an O vacancy in amorphous InGaZnO4 (cooled at 3 K/ps), 168-atom sample no. 2 by DD-PBE0 + transition-state theory with r²SCAN prefactors (remark: a learned potential made the glass; not checked against measurements; corrected for the glass's own relaxation) -> Arrhenius activation energy of the defect diffusivity (q = +2, 100–400 °C) 1.69 eV, log10 of the Arrhenius prefactor of the diffusivity in cm²/s for charge +2 between 100 and 400 °C 0.9